First-principles data

Within MACE-MPA-0 (machine-learned potential), K2ZnCoH6 in P-3m1 is found to have an elastic constant C44 of 9.00 GPa, a Poisson's ratio (Voigt–Reuss–Hill average) of 0.229, a speed of sound (longitudinal, polycrystalline) of 4.464 km s⁻¹, a transverse sound velocity v_t of the polycrystalline aggregate of 2.647 km s⁻¹ and a Debye temperature (elastic) of 369.5 K.

Within PET-OMat-S (machine-learned potential), In2Al6As7P in P3m1 is found to have an elastic constant C44 of 30.87 GPa, a Poisson's ratio (Voigt–Reuss–Hill average) of 0.261, an empirical-model Hv of 5.463 GPa, a speed of sound (longitudinal, polycrystalline) of 5.293 km s⁻¹, a transverse sound velocity v_t of the polycrystalline aggregate of 3.009 km s⁻¹ and a Debye temperature (elastic) of 342.4 K.

MgTa3Fe8 intermetallic in R3m was studied in MACE-MPA-0 (machine-learned potential), where its elastic constant C44 equals 61.30 GPa, its Poisson's ratio (Voigt–Reuss–Hill average) equals 0.334, its speed of sound (longitudinal, polycrystalline) equals 5.084 km s⁻¹, its transverse sound velocity v_t of the polycrystalline aggregate equals 2.538 km s⁻¹ and its Debye temperature (elastic) equals 358.2 K.

Within PET-MAD-S 1.6 (machine-learned potential), HfPd9Ga2 intermetallic in P4/mmm (on the lattice of HfPd9Sn2) is found to have an elastic constant C44 of 55.85 GPa, a Poisson's ratio (Voigt–Reuss–Hill average) of 0.324, a speed of sound (longitudinal, polycrystalline) of 4.011 km s⁻¹, a transverse sound velocity v_t of the polycrystalline aggregate of 2.045 km s⁻¹ and a Debye temperature (elastic) of 270.9 K.

hafnium selenide (Hf5Se4) in I4/m was studied in SevenNet-l3i5 (machine-learned potential), where its elastic constant C44 equals 42.37 GPa, its Poisson's ratio (Voigt–Reuss–Hill average) equals 0.311, its speed of sound (longitudinal, polycrystalline) equals 3.542 km s⁻¹, its transverse sound velocity v_t of the polycrystalline aggregate equals 1.856 km s⁻¹ and its Debye temperature (elastic) equals 221.0 K.

Within PET-MAD-S 1.6 (machine-learned potential), Cd4SSe2Te in P4/mmm is found to have an elastic constant C44 of 27.76 GPa, a Poisson's ratio (Voigt–Reuss–Hill average) of 0.289, a speed of sound (longitudinal, polycrystalline) of 3.851 km s⁻¹, a transverse sound velocity v_t of the polycrystalline aggregate of 2.098 km s⁻¹ and a Debye temperature (elastic) of 242.5 K.

Within PET-OMAD-S (machine-learned potential), BeHgGeSe4 in I-4 is found to have an elastic constant C44 of 33.27 GPa, a Poisson's ratio (Voigt–Reuss–Hill average) of 0.264, a speed of sound (longitudinal, polycrystalline) of 3.502 km s⁻¹, a transverse sound velocity v_t of the polycrystalline aggregate of 1.984 km s⁻¹ and a Debye temperature (elastic) of 229.5 K.

cesium copper fluoride (CsCuF6) in R-3 was studied in HSE06 hybrid DFT, where its elastic constant C44 equals 3.18 GPa, its Poisson's ratio (Voigt–Reuss–Hill average) equals 0.303, its speed of sound (longitudinal, polycrystalline) equals 2.138 km s⁻¹, its transverse sound velocity v_t of the polycrystalline aggregate equals 1.137 km s⁻¹ and its Debye temperature (elastic) equals 144.5 K.

Cu4SnSb in P4mm was studied in SevenNet-l3i5 (machine-learned potential), where its elastic constant C44 equals 14.53 GPa, its Poisson's ratio (Voigt–Reuss–Hill average) equals 0.415, its speed of sound (longitudinal, polycrystalline) equals 3.785 km s⁻¹, its transverse sound velocity v_t of the polycrystalline aggregate equals 1.445 km s⁻¹ and its Debye temperature (elastic) equals 192.1 K.

barium calcium titanium oxide (Ba3CaTi4O10) in I4/mmm was studied in MACE-MPA-0 (machine-learned potential), where its elastic constant C44 equals 46.70 GPa, its Poisson's ratio (Voigt–Reuss–Hill average) equals 0.310, its speed of sound (longitudinal, polycrystalline) equals 6.027 km s⁻¹, its transverse sound velocity v_t of the polycrystalline aggregate equals 3.163 km s⁻¹ and its Debye temperature (elastic) equals 430.6 K.

PdIn2 intermetallic in I4/mcm was studied in MACE-MPA-0 (machine-learned potential), where its elastic constant C44 equals 22.46 GPa, its maximum zone-centre vibrational frequency of the computational cell equals 178.8 cm-1, its Poisson's ratio (Voigt–Reuss–Hill average) equals 0.334, its speed of sound (longitudinal, polycrystalline) equals 3.386 km s⁻¹, its transverse sound velocity v_t of the polycrystalline aggregate equals 1.690 km s⁻¹ and its Debye temperature (elastic) equals 204.2 K.

Zn2Cd2S2TeSe in P4/mmm was studied in PET-MAD-S 1.6 (machine-learned potential), where its elastic constant C44 equals 33.74 GPa, its Poisson's ratio (Voigt–Reuss–Hill average) equals 0.303, its speed of sound (longitudinal, polycrystalline) equals 4.376 km s⁻¹, its transverse sound velocity v_t of the polycrystalline aggregate equals 2.327 km s⁻¹ and its Debye temperature (elastic) equals 279.5 K.

Within GGA-PBEsol, ZnAlNSe in R3m is found to have an elastic constant C44 of 35.77 GPa, a Poisson's ratio (Voigt–Reuss–Hill average) of 0.304, a speed of sound (longitudinal, polycrystalline) of 5.942 km s⁻¹, a transverse sound velocity v_t of the polycrystalline aggregate of 3.153 km s⁻¹ and a Debye temperature (elastic) of 421.2 K.

Within MACE-MPA-0 (machine-learned potential), Nb3Co2Cu intermetallic in P4/mmm is found to have an elastic constant C44 of 69.39 GPa, a Poisson's ratio (Voigt–Reuss–Hill average) of 0.374, a speed of sound (longitudinal, polycrystalline) of 5.051 km s⁻¹, a transverse sound velocity v_t of the polycrystalline aggregate of 2.267 km s⁻¹ and a Debye temperature (elastic) of 311.7 K.

Within MACE-MPA-0 (machine-learned potential), SrTlO6Br in P312 (on the lattice of SrTlO6I) is found to have an elastic constant C44 of 21.61 GPa, a Poisson's ratio (Voigt–Reuss–Hill average) of 0.308, a speed of sound (longitudinal, polycrystalline) of 4.241 km s⁻¹, a transverse sound velocity v_t of the polycrystalline aggregate of 2.233 km s⁻¹ and a Debye temperature (elastic) of 294.0 K.

Within SG4, PbHg2ZnTe4 in I-4 is found to have an elastic constant C44 of -5.01 GPa.

Within CHGNet 0.3.0 (machine-learned potential), barium hafnium vanadium oxide (BaHfV2O8) in P-3m1 is found to have an elastic constant C44 of 18.10 GPa, a Poisson's ratio (Voigt–Reuss–Hill average) of 0.326, a speed of sound (longitudinal, polycrystalline) of 4.152 km s⁻¹, a transverse sound velocity v_t of the polycrystalline aggregate of 2.108 km s⁻¹ and a Debye temperature (elastic) of 271.6 K.

Within GGA-PBEsol, Cd3Zn2Se4Te in R3m is found to have an elastic constant C44 of 15.46 GPa, a Poisson's ratio (Voigt–Reuss–Hill average) of 0.348, a speed of sound (longitudinal, polycrystalline) of 3.667 km s⁻¹, a transverse sound velocity v_t of the polycrystalline aggregate of 1.769 km s⁻¹ and a Debye temperature (elastic) of 197.6 K.

Within optPBE-vdW, Ag3Cd in Pm-3m is found to have an elastic constant C44 of 36.28 GPa, a Poisson's ratio (Voigt–Reuss–Hill average) of 0.365, a speed of sound (longitudinal, polycrystalline) of 3.401 km s⁻¹, a transverse sound velocity v_t of the polycrystalline aggregate of 1.568 km s⁻¹ and a Debye temperature (elastic) of 197.7 K.

ScBi3Sb2S9 in P3m1 was studied in MACE-MPA-0+D3(BJ) (machine-learned potential), where its elastic constant C44 equals 13.38 GPa and its Poisson's ratio (Voigt–Reuss–Hill average) equals 0.299.

InAl5As4Bi2 in P3m1 (on the lattice of InAl5As4Sb2) was studied in GGA-PBEsol, where its elastic constant C44 equals 15.02 GPa, its Poisson's ratio (Voigt–Reuss–Hill average) equals 0.354, its speed of sound (longitudinal, polycrystalline) equals 4.159 km s⁻¹, its transverse sound velocity v_t of the polycrystalline aggregate equals 1.978 km s⁻¹ and its Debye temperature (elastic) equals 224.4 K.

ZrAgSn intermetallic in P-62m (on the lattice of ZrAgAl) was studied in PET-MAD-S 1.6 (machine-learned potential), where its elastic constant C44 equals 61.43 GPa, its Poisson's ratio (Voigt–Reuss–Hill average) equals 0.402, its speed of sound (longitudinal, polycrystalline) equals 5.001 km s⁻¹, its transverse sound velocity v_t of the polycrystalline aggregate equals 2.022 km s⁻¹ and its Debye temperature (elastic) equals 256.9 K.

cesium uranium fluoride (CsUF6) in R-3 was studied in SevenNet-0 (machine-learned potential), where its elastic constant C44 equals 6.80 GPa, its Poisson's ratio (Voigt–Reuss–Hill average) equals 0.252, its speed of sound (longitudinal, polycrystalline) equals 2.524 km s⁻¹, its transverse sound velocity v_t of the polycrystalline aggregate equals 1.452 km s⁻¹ and its Debye temperature (elastic) equals 174.3 K.

BeCuSn2As4 in I-4 was studied in PET-MAD-S 1.6 (machine-learned potential), where its elastic constant C44 equals 42.06 GPa, its Poisson's ratio (Voigt–Reuss–Hill average) equals 0.301, its speed of sound (longitudinal, polycrystalline) equals 4.356 km s⁻¹, its transverse sound velocity v_t of the polycrystalline aggregate equals 2.322 km s⁻¹ and its Debye temperature (elastic) equals 271.5 K.